V_O with added Cl near the a-Al2O3/a-SiO2 interface, at a depth of 1.2 Å in amorphous Al2O3 from interface 1 / HISS (remark: one site in one model; a nearby site is lower; a lower state of another sort isn't counted; includes a wider rearrangement of the stack; a lower structure may be missing; not checked against measurements) / Cl binding energy with E_F at the valence band edge of a-Al2O3 (free-atom reference, positive = bound) -0.09 eV / chlorine binding energy (positive when bound, relative to the free atom) for a midgap Fermi level in amorphous Al2O3 3.16 eV
Cl added to a regular As-As bond near the interface of Al2O3 on the As-terminated (001) face of In0.5Ga0.5As, 1.2 Å inside the In0.5Ga0.5As from interface 1, where its top As-terminated (001) surface meets Al2O3 / r²SCAN (remark: one site in one model; includes a wider rearrangement of the stack; not checked against measurements) / binding energy of Cl relative to a free Cl atom (positive if bound), charge state +1 before and after binding 2.59 eV
an As dangling bond (backed by three Ga) with added Cl near the interface of HfO2 on GaAs(110), 1.1 Å into the GaAs from interface 2, the lower (110) face of GaAs against HfO2 / r²SCAN (remark: one site in one model; the site was built around H, so may be tight; a lower structure may be missing; the passivant also bonds to other atoms; a nearby site is lower; a lower state of another sort isn't counted; not checked against measurements) / binding energy of Cl relative to a free Cl atom (positive if bound), charge state 0 before and after binding 2.51 eV